Computed values

tetragonal Y2ZnAl [P4/mmm]; mBEEF; theoretical band gap: 0.00 eV
SiS2, two-dimensional (2D) nanosheet; HSE06+D3; theoretical band gap: 2.31 eV
trigonal HfTiCl6 [P-31m]; rev-vdW-DF2; theoretical band gap: 0.00 eV
CrFe2Ru [I-4m2]; GGA-PBEsol (remark: doubtful); theoretical band gap: 0.00 eV
rhombohedral Lu2SbAs [R-3m]; r²SCAN; theoretical band gap: 0.00 eV
tetragonal NaPoSeS [I-4m2], 1/1 SL; GGA-PBEsol; theoretical band gap: 0.00 eV
trigonal Sr2MnZnO2SeS [P3m1], 1/1 SL; HSE; theoretical band gap: 2.72 eV
cubic AgAu [Pm-3m], 1/1 SL; HSE; theoretical band gap: 0.00 eV
orthorhombic ScCoC2 [Amm2]; HISS; theoretical band gap: 0.00 eV
cubic SrF2 [Fm-3m]; GGA-PBEsol; theoretical band gap: 6.90 eV
ScGaNb2O8 [P2], 1 + 1 superlattice; HSE; theoretical band gap: 4.68 eV
cubic Sr2Rh [Fm-3m]; WC; theoretical band gap: 0.00 eV
orthorhombic Ru2Si [Pnma]; DFT-LDA; theoretical band gap: 0.00 eV
Ni2SnTe2, two-dimensional (2D) nanosheet, bilayer, parallel stacking, Te over Te; HSE06+D3(BJ); theoretical band gap: 0.00 eV
orthorhombic Ti2Co2SiGe [Pmc2_1], 4/4 SL; HSE; theoretical band gap: 0.00 eV
hexagonal CeAuSi [P6_3mc]; GGA-PBEsol; theoretical band gap: 0.00 eV